With HSE06, we obtain for the point defect Scᵢ in Si-I (charge 0, spin 3/2, about Td symmetry, nucleus: Si with 4 Si at 2.35 to 2.36 Å, 8.06 Å from the atom with the most spin, mean of 24 alike) (remark: the ground state is unsure; sensitive to the k-mesh) a net spin on the atom (in its Voronoi cell) of 0.006 electrons and a net s spin on the atom (in its PAW sphere) of 0.001 electrons.